* Al2In2NP3 (Cm): vdW-DF-cx (remark: doubtful: it includes the strain energy of another functional's geometry) ΔE_mix vs. Cm In4NP3 and Cm Al4NP3 45.77 meV atom⁻¹